{"formula": "Ba8AgP5", "sg": "I-4", "xc": "r2SCAN+rVV10", "atomic volume [Å3/atom]": 33}
{"formula": "Li2Ni19Si6O32", "sg": "C2/m", "xc": "HSE06 hybrid DFT", "theoretical Eg (direct) [eV]": 4.43}
{"formula": "BiNiO3", "sg": "Pnma", "xc": "r2SCAN+U", "energy by which FM order is favored over the best competing order [meV per magnetic atom]": -14}
{"formula": "MgSnN2", "sg": "Pna21", "case": "(320) surface", "xc": "r2SCAN meta-GGA", "remark": "may be polar", "surface energy σ [J m-2]": 1.9}
{"formula": "CaInSn2", "sg": "P4/mmm", "case": "(211) surface plane", "xc": "r2SCAN meta-GGA", "surface energy σ [J m-2]": 0.5}
{"formula": "MoSi12As6", "sg": "R-3", "xc": "HSE06 hybrid DFT", "theoretical energy band gap [eV]": 0.0}
{"formula": "CaAu", "sg": "Pm-3m", "xc": "r2SCAN, for the best-conducting or the mean polarisation", "remark": "above a zero of ε1 at 2.31 eV that is too damped to count", "energy of the lowest-lying plasmon mode for the most conducting or the mean polarization [eV]": 10.83}
{"formula": "Ba4Bi3O11", "sg": "Amm2", "xc": "r2SCAN, from the Fermi surface", "⟨ωp⟩ [eV]": 1.30}
{"formula": "CuHgGaTe3", "sg": "Cm", "xc": "r2SCAN meta-GGA", "magnetization M [μB per atom]": 0.0}
{"formula": "Fe2SiO4 spinel", "xc": "PBEsol+DMFT at 600 K with no U on the anions", "photon energy at α = 5 × 10⁴ cm⁻¹ for an insulator in DMFT [eV]": 4.4, "optical absorption coefficient α at λ = 633 nm (DMFT) [per μm]": 0.0, "DMFT-calculated reflectivity R at λ = 633 nm [%]": 10, "theoretical paramagnetic bandgap Eg in the dynamical mean-field theory optics calculation [eV]": 2.2, "solar absorptance αs of a 200 nm thick film (DMFT) [%]": 2}
{"formula": "Ni2Cu3Be4Ga", "sg": "P4/mmm", "xc": "r2SCAN meta-GGA", "bulk elastic modulus [GPa]": 159}
{"formula": "K3Bi2InS6", "sg": "C2/m", "xc": "HSE06 hybrid DFT", "theoretical Eg (direct) [eV]": 2.53}
{"formula": "Tm11S14", "sg": "P-1", "xc": "r2SCAN meta-GGA", "remark": "4f levels left out", "theoretical energy band gap [eV]": 0.0}
{"formula": "Ca2(O2)F2", "sg": "C2/m", "xc": "r2SCAN+rVV10", "magnetization M [μB per atom]": 0.0}
{"formula": "CaZnOSe", "sg": "R3m", "xc": "Meep, on r2SCAN with the gap of HSE06", "wire-grid PER at 193 nm [dB]": 36.8, "transmittance of the wire-grid polariser at a wavelength of 193 nm [%]": 26}
{"formula": "chalcopyrite AgGaTe2", "xc": "HSE06 hybrid DFT", "magnetization M [μB per atom]": 0.0}
{"formula": "Sr4Ag2HgCd3V6O24", "sg": "C2/c", "case": "(011) surface plane", "xc": "r2SCAN meta-GGA", "remark": "may be polar", "surface energy σ [J m-2]": 0.9}
{"formula": "Rb2Si2O5", "sg": "P-6", "case": "temperature: 300", "xc": "Boltzmann equation in PET-MAD, on a structure that the potential relaxed and DFT didn't", "mean frequency-normalised phonon linewidth at 300 K from MLIP-based Boltzmann transport [%]": 10.59}
{"formula": "TiFeRuSi", "sg": "P4/nmm", "case": "(001) surface plane, nonmagnetic calculation", "xc": "r2SCAN meta-GGA", "surface energy σ [J m-2]": 3.1}
{"formula": "Ti4O6NF", "sg": "Cm", "xc": "r2SCAN+U", "magnetization M [μB per atom]": 0.0}
{"formula": "Fr2ZrO3", "sg": "Cmce", "xc": "DFT (PBEsol)", "magnetization M [μB per atom]": 0.0}
{"formula": "SrGe2O5", "sg": "Pnma", "xc": "HSE06 hybrid DFT", "theoretical energy band gap [eV]": 4.6}
{"formula": "LaYO2(O2)", "sg": "Cm", "xc": "r2SCAN meta-GGA", "phonon thermal conductivity κph in the direction where it is highest, from the Boltzmann equation with r2SCAN at 300 K [W/m·K]": 9.36}
{"formula": "Mg2Ti3C2O3", "sg": "R-3m", "case": "(0001) surface plane", "xc": "r2SCAN meta-GGA", "surface energy σ [J m-2]": 2.0}